First-principles data

formula & space group & case & theory & remark & result \\
\hline
Ru (elemental ruthenium) & Fm$\bar{3}$m & under equibiaxial tensile strain in the (111) plane, relaxed along the normal & r²SCAN & run without spin, though a magnetic state lies lower at the highest stress; past the first instability in r2SCAN & ΔV/V$_{0}$ at 4% biaxial strain 6.3 %; ΔV/V$_{0}$ at 6% biaxial strain 9.4 %; ΔV/V$_{0}$ at 8% biaxial strain 12.4 %; ΔV/V$_{0}$ at 10% biaxial strain 15.4 %; ΔV/V$_{0}$ at 12% biaxial strain 18.2 %; ΔV/V$_{0}$ at 14% biaxial strain 20.5 % \\
CoAl (cobalt monoaluminide) & Pm$\bar{3}$m & uniaxial tension along [111] superimposed on a constant hydrostatic pressure of 8 GPa, other stress components relaxed, stress and strain relative to the hydrostatic state & r²SCAN & run without spin, though a magnetic state lies lower at the highest stress & ΔV/V$_{0}$ at 30% tensile strain 15.6 %; ΔV/V$_{0}$ at 32.5% tensile strain 16.6 % \\